| formula | symmetry | method | average volume per atom [A^3/atom] |
|---|---|---|---|
| Pb3 Se1 Sn2 Te4 | #139 | PET-OMAD-S (machine-learned potential) | 31.5 |
| BaCa3Mg4P4H4 | I4mm | r2SCAN | 18.7 |
| Cu1 Ti1 Zr1 | #107 | PET-OMat-S (machine-learned potential) | 17.4 |
| La2 Sn2 Sr1 | #127 | r2SCAN | 34.6 |
| ordered Rb0.5K0.5C | #62 | PET-MAD-S 1.6 (machine-learned potential) | 25.5 |
| Ga2V2O7 | C2/m | PBEsol | 11.5 |
| ordered Zr0.5Ti1.5CoNiGe2 | #6 | PET-OMat-S (machine-learned potential) | 14.4 |
| Sn6Se11S | Cm | rev-vdW-DF2 | 25.9 |
| N5 Ti2 V2 Zr1 | #139 | PET-OMat-S (machine-learned potential) | 9.9 |
| N2 Ti1 Zr2 | #12 | PBEsol | 13.2 |
| ordered Cs0.5Rb0.5LiCdTe2 | #21 | HSE06 | 33.8 |
| Ag1 Pd1 Sr1 | #74 | PBEsol | 21.0 |
| Fe1 In2 Se4 | #121 | PBEsol | 26.7 |
| Ba1 Mg2 O3 | #71 | PBEsol | 13.1 |
| Ti2 W1 | #139 | r2SCAN | 16.6 |
| ordered TiCrAl0.5Ga5.5 | #42 | MACE-MPA-0 (machine-learned potential) | 15.4 |